Computed values

- MgHg3STe3 (space group R3m, no. 160): DFT (PBEsol) lowest zone-centre optic mode frequency (negative when imaginary) 15.27 cm-1
- Fe5Pt4Ni (space group Pmmm, no. 47): MACE-MPA-0 (machine-learned potential) lowest zone-centre optic mode frequency (negative when imaginary) 44.19 cm-1
- CdSiAs2 (space group Ama2, no. 40): MACE-MPA-0 (machine-learned potential) lowest zone-centre optic mode frequency (negative when imaginary) 16.62 cm-1
- YRu (space group R-3m, no. 166): PET-OMAD-S (machine-learned potential) lowest zone-centre optic mode frequency (negative when imaginary) 124.6 cm-1